Computed values

Calculations on a Cl atom (bonded to Mo, and to Ta of the surface; Cl-Mo 2.56 Å, Cl-surface Ta 2.46 Å; one of 2 alike) of intact adsorbed MoOCl4 on structurally distorted (100)-oriented cubic TaN with a bare surface (θ = 0.65 nm⁻²) with r2SCAN+rVV10 (remark: the thin slab distorts; the surface is metastable, as it has a lower form; partly dissociated, with a bond stretched by over 18%; at best metastable, as a reacted form is lower) yield a Δz above the uppermost heavy atom of the adsorbate-free surface of 1.8 Å. Calculations on an F atom (bonded to Mo, and to Ti of the surface; F-Mo 2.06 Å, F-surface Ti 2.03 Å) of intact adsorbed MoF6 on hydroxylated anatase TiO2(001), with 4.7 terminal OH per nm² (coverage 0.78 per nm²) with r2SCAN+rVV10 (remark: the real surface's full reconstruction is left out; at best metastable, as a reacted form is lower) yield a Δz above the uppermost heavy atom of the adsorbate-free surface of 0.4 Å. Calculations on a C atom (bonded to 3 H and N; one of 6 alike) of intact adsorbed HfCp(NMe2)3 on bare Mo(110) (coverage 0.89 per nm²) with r2SCAN+rVV10 (remark: partly dissociated, with a bond stretched by over 18%) yield a Δz above the uppermost heavy atom of the adsorbate-free surface of 5.1 Å. With r2SCAN+rVV10, we obtain for a C atom (in a molecule with no bond to the surface; bonded to 4 C; C-C 1.51 to 1.54 Å) of intact adsorbed 2,2,6,6-tetramethyl-3,5-heptanedione (enol) on hydroxylated α-Al2O3(0001) termination with 15.3 μ-OH/nm² (θ = 0.73 nm⁻²) a Δz above the uppermost heavy atom of the adsorbate-free surface of 4.1 Å.